Q: What does TM give for the thallium sodium titanium telluride Tl₂Na₂TiTe₄ [C222] (remark: doubtful: it includes the strain energy of another functional's geometry)?
A: The ΔH_f is -0.49 eV/atom.

Task: estimate the vdW-DF-cx result for SiSn [Pmna].
Answer: calculated energy band gap 0.00 eV